Computed values

compound	theory	remark	energy of reaction with all species adsorbed separately [eV]
HCOO* → CO2* + H* on Ru(10-11)	optB88-vdW//rev-vdW-DF2	not checked against measurements	0.10
surface reaction CHNH2_ads → NH2_ads + CH_ads over Mo(321)	RPBE//rev-vdW-DF2	not checked against measurements	-1.53